{"formula": "TiAl2ZnO6", "sg": "R3, no. 146", "xc": "GGA-PBEsol", "remark": "doubtful", "mean electron effective mass [electron masses]": 2.86}
{"formula": "InAt3", "sg": "C2/m", "xc": "r2SCAN+D3(BJ)", "remark": "doubtful", "mean electron effective mass [electron masses]": 0.67}
{"formula": "LiSeO3F", "sg": "C2/m", "xc": "rVV10", "mean electron effective mass [electron masses]": 0.80}
{"formula": "Rb4Sr4AsPBi2", "sg": "I4mm, no. 107", "xc": "r2SCAN+SOC", "mean electron effective mass [electron masses]": 0.21}
{"formula": "VRb2F4", "sg": "I4/mmm, no. 139", "xc": "GGA-PBEsol", "mean electron effective mass [electron masses]": 0.50}
{"formula": "InSr2SbO6", "sg": "C2/m, no. 12", "xc": "GGA-PBEsol", "mean electron effective mass [electron masses]": 0.35}
{"formula": "Ca2Cd3Se4Te", "sg": "Cm", "xc": "r²SCAN", "mean electron effective mass [electron masses]": 0.33}
{"formula": "Sr5AsP7", "sg": "Cm", "xc": "DFT-LDA", "mean electron effective mass [electron masses]": 0.37}
{"formula": "SrAl2O4", "sg": "P21/m", "xc": "AM05", "mean electron effective mass [electron masses]": 0.42}
{"formula": "Cd3MnSe4", "sg": "P-42m, no. 111", "xc": "GGA-PBEsol", "mean electron effective mass [electron masses]": 0.11}
{"formula": "AuRb2I", "sg": "R3m, no. 160", "xc": "mTASK", "mean electron effective mass [electron masses]": 0.90}
{"formula": "BaSn2F6", "sg": "Immm", "xc": "r²SCAN", "mean electron effective mass [electron masses]": 0.80}
{"formula": "Al2InSc3N6", "sg": "P-3m1, no. 164", "xc": "DFT-LDA", "mean electron effective mass [electron masses]": 0.46}
{"formula": "KNaMg2As2", "sg": "P4mm", "xc": "GGA-PBEsol", "mean electron effective mass [electron masses]": 0.13}
{"formula": "ordered AlAs0.75Sb0.25", "sg": "R3m, no. 160", "xc": "GGA-PBEsol", "mean electron effective mass [electron masses]": 0.32}
{"formula": "CsNbO3", "sg": "R3m", "xc": "r²SCAN", "mean electron effective mass [electron masses]": 1.61}